Simulation summary

wurtzite AlN (P63mc), Ca on Al's site next to Y on Al's site, charge +1, spin 1, about Cs symmetry, nucleus: N with 4 Al at 1.85 to 1.90 Å, 2.79 Å from the atom with the most spin, mean of 2 alike by DFT-HSE06 => principal ¹⁴N hyperfine value (smallest in size) 0.16 MHz, principal ¹⁴N hyperfine value (middle in size) 0.18 MHz, principal ¹⁴N hyperfine value (largest in size) 5.57 MHz, core-polarization part of the isotropic ¹⁴N hyperfine coupling -1.71 MHz